Computed values

Crystal & Case & Method & Remark & Quadrupole coupling C_Q of ¹⁷O [MHz] \\
\hline
amorphous InGaZnO4 generated with a cooling rate of 270 K/ps & O atom (bonded to 1 Ga and 3 Zn; 3.86 Å from the defect) at an O vacancy holding one H (charge +1; as H on metal; the missing O was bonded to 2 In and 2 Ga; nearest metals Ga at 1.8 Å, In at 2.1 Å, Ga at 2.3 Å, In at 2.5 Å and In at 3.6 Å) & HSE06 on r²SCAN geometries & such values missed their lab check; a learned potential made the glass & 2.74 \\